Simulation summary

When monoclinic CSi3 (C2/m) is calculated with DFT (r2SCAN), the avg. NN distance at the C site (4 neighbors) is 1.921 Å.
We ran DFT (r2SCAN) on monoclinic C2Si3 (Cm) and found that its avg. NN distance at the C site (4 neighbors) is 1.753 Å.